Simulation summary

Q: What does r2SCAN give for CrFeB3 (space group Cmcm, #63)?
A: The nearest neighbours (B–B) is 1.70 Å, the nearest neighbours (Fe–B) is 2.09 Å and the nearest neighbours (Cr–B) is 2.27 Å.